Crystal, Space group, experimental value, Theory, Result
SrYBi, I4/mmm, -, r2SCAN+rVV10, reflectance at a wavelength of 450 nm 42 %; reflectance at a wavelength of 550 nm 36 %; reflectance at a wavelength of 633 nm 28 %; reflectance at a wavelength of 650 nm 28 %
Hg₃RuO₂F₆, P3̄m1, -, r2SCAN+rVV10, principal EFG component V_zz at the Ru site -24.5 ×10²¹ V/m²; electric field gradient asymmetry η at the ruthenium nucleus 0.00; magnitude of the Ru quadrupole coupling constant 273 MHz; frequency of the uppermost Ru NQR line 81.9 MHz; principal EFG component V_zz at the O site -11.5 ×10²¹ V/m²; electric field gradient asymmetry η at the oxygen nucleus 0.00
Y4GeSbTe2, P2/m, -, r2SCAN+rVV10, "resistivity × MFP, worst axis 31.1 ×10⁻¹⁶ Ω m²"
CaRuO₃, I4/mcm, "CaRuO3 (Pnma): band gap = 0 eV (a metal, no gap)", HSE06, computed electronic band gap 0.00 eV